Simulation summary

| Crystal | Symmetry | Case | Method | Result |
|---|---|---|---|---|
| Mn4WNb | P-3m1 | biaxial ε_∥ = +2%, (0001) plane | DFT-PBEsol | theoretical E$_g$ 0.0 eV |
| Sr$_2$ZrPbO$_6$ | C2/m | - | DFT (r2SCAN) | formation energy -2.8 eV/atom |
| Pb$_3$SiO$_5$ | I4/mcm | on the lattice of Ba3SiO5 | DFT-PBEsol | theoretical min. direct gap 1.823 eV |
| Ta$_2$NbMo$_3$ | I4/mmm | -1.5% biaxial strain in the (001) plane | DFT-PBEsol | volume per atom 16 Å³/atom |